crystal & space group & case & theory & remark & result \\
\hline
HfC & Fm-3m & dissolved Pt, rich limits set by the pure elements or spontaneous vacancies, ignoring other compounds & r²SCAN & this method missed its lab check; this route is in doubt & Q (V_Hf mechanism, equilibrium, Hf-rich, from the most stable site) 14.15 eV; equilibrium activation energy for diffusion by the Hf vacancy mechanism, relative to its most stable site (C-rich limit) 10.77 eV \\
cubic hafnium(III) nitride & Fm$\bar{3}$m & Ir in solid solution, chemical potentials bounded by the elemental phases or spontaneous vacancy formation, competing compounds not considered & RPBE on r2SCAN geometries & the same calculation in r2SCAN missed its lab check & Q (V_Hf mechanism, equilibrium, Hf-rich, from the most stable site) 4.16 eV; equilibrium activation energy for diffusion by the N vacancy mechanism, relative to its most stable site (Hf-rich limit) 2.93 eV; equilibrium activation energy for diffusion by the Hf vacancy mechanism, relative to its most stable site (N-rich limit) 2.49 eV; Q (V_N mechanism, equilibrium, N-rich, from the most stable site) 4.32 eV \\